Calculated properties

We ran transition-state theory on r²SCAN+rVV10 on HfCl4 adsorbed on a full inhibitor layer of bis(dimethylamino)dimethylsilane (bound by SiMe2(NMe2)2 + H* → SiC4H12N* + C2H7N; 2.1 per nm²) on amorphous SiO2 with 4.1 OH/nm² (surface cell area 1.45 nm²) (remark: not checked against measurements; one patch of a glass that a learned potential made; the slab has a lower form; with estimated vibrations) and found that its molecular desorption activation energy from the local Arrhenius slope at 250 °C is 1.10 eV, its log10(ν_des / s⁻¹) for desorption of the intact molecule at 250 °C is 18.0, its log10 of the molecular desorption rate constant in s⁻¹ at 150 °C is 4.8, its log10 of the molecular desorption rate constant in s⁻¹ at 250 °C is 7.4 and its log10 of the molecular desorption rate constant in s⁻¹ at 350 °C is 9.1.